DFT results

HfSiC2 (R3m, rhombohedral), +0.75% uniaxial strain along [0001] by PET-OMAD-S (machine-learned potential) => volume 13.1 Å³/atom
Ni4Mn4Fe (I4/mmm, tetragonal) by PET-OMat-S (machine-learned potential) (remark: not the ground state) => volume 10.7 Å³/atom